Calculated properties

r2SCAN predicts that the vanadium tungsten niobium carbide VWNbC3 in Imm2, orthorhombic has a heat of formation of -0.4 eV per atom. HSE06 gives the silver zinc indium selenide AgZn2InSe4 in I-42m, tetragonal (-4.5% (001) biaxial strain, out-of-plane dimension fixed) a lowest zone-centre optic mode frequency (negative when imaginary) of 33.70 cm^-1. vdW-DF gives Mg2AsH in R-3m an elastic constant C33 of 79.89 GPa, an elastic constant C44 of 13.80 GPa, a ν (Hill average) of 0.268, a longitudinal acoustic velocity (polycrystalline average) of 5.619 km/s, a transverse sound velocity v_t of the polycrystalline aggregate of 3.164 km/s and an elastic Debye temperature θ_D of 367.4 K. MACE-MPA-0 (machine-learned potential) gives Ga5N3As2 in R3m, rhombohedral (external pressure of 5 GPa) (remark: doubtful: it relaxed to a cell whose proportions differ from the given one's by over 8%; without LO-TO splitting) a top zone-centre optical mode of 613 cm^-1.